Computed values

formula & space group & system & lab value & method & remark & result \\
\hline
BeTe$_{2}$Zn & Cm & - & - & PET-OMAD-S (machine-learned potential) & - & bulk modulus 53 GPa \\
NdTaSbO & P4/nmm & - & - & SevenNet-l3i5 (machine-learned potential) & without LO-TO splitting & top optical phonon 418 cm⁻¹ \\
ordered BaZn$_{2}$Al$_{0.5}$Ga$_{0.5}$Pb & Amm2 & - & - & DFT-r2SCAN & - & lowest optical phonon at the zone centre (negative if imaginary) 25.13 cm⁻¹ \\
ZnLaAg2 & R-3m & - & - & DFT-r2SCAN & - & energy of formation -0.23 eV per atom \\
BaSnZn$_{2}$ & R$\bar{3}$m & - & - & r2SCAN+SOC & - & density of states within about 0.2 eV of the Fermi level 0.635 states/eV per atom; mean Fermi velocity 4.858 10⁵ m/s \\
VClBr3 & Pmn21 & - & - & HSE06+D3(BJ) & - & volume 31.8 Å³ per atom \\
BaCoLaSe$_{4}$ & I4mm & - & - & DFT-r2SCAN & - & density 5.953 g/cm³; mean distance to the nearest neighbour 2.634 Å; lattice constant a 4.561 Å; lattice constant c 17.46 Å; mean distance from the Se site to its first shell of neighbours 2.440 Å \\
Ta2W2Ag & I4/mmm & on the lattice of Ta2W2Ru & - & DFT-r2SCAN & - & mean distance to the nearest neighbour 2.747 Å; mean distance from the Ag site to its 8 nearest neighbours 2.794 Å \\
antiperovskite tetramanganese nitride & Pm$\bar{3}$m & external pressure of 3 GPa & Mn4N (Pm-3m) at ambient pressure: ordered moment 4 μB (for Mn, corner site) & HSE03 & - & density of states within about 0.2 eV of the Fermi level 0.636 states/eV per atom; spin polarisation near the Fermi level -83.49 %; largest spin moment on one atom 4.175 μB \\
BaCdGa & P6$_{3}$/mmc & - & - & DFT-PBEsol & - & density of states within about 0.2 eV of the Fermi level 0.889 states/eV per atom; shear modulus (Hill average) 17.42 GPa; Young's modulus (Hill average) 44.18 GPa; elastic constant C11 75.09 GPa; elastic constant C12 24.61 GPa; elastic constant C13 24.77 GPa \\
PbSnS2 & P4/mmm & - & - & DFT-r2SCAN & - & lowest optical phonon at the zone centre (negative if imaginary) -130.8 cm⁻¹ \\
BaMgHg2Al2 & P-3m1 & - & - & DFT-PBEsol & - & energy of formation -0.32 eV per atom \\
Al$_{3}$La$_{4}$Ni & Pmm2 & constrained to the La$_{4}$NiGa$_{3}$ lattice & - & DFT-r2SCAN & - & density of states within about 0.2 eV of the Fermi level 0.914 states/eV per atom \\
AlAsGaIn$_{5}$Sb$_{6}$ & Cm & - & - & DFT-PBEsol & - & volume 31.8 Å³ per atom \\
Cl$_{6}$Na$_{2}$PbSr & R3 & under +1.12% shear between [11$\bar{2}$0] and [1$\bar{1}$00] & - & DFT-r2SCAN & without LO-TO splitting & top optical phonon 220 cm⁻¹ \\
Ta2W4Ru & R-3m & - & - & PBEsol+DMFT & - & largest lasting moment of a d shell in the paramagnet 0.063 μB; largest instantaneous moment of a d shell 1.527 μB; mass enhancement of the quasiparticles 1.028 \\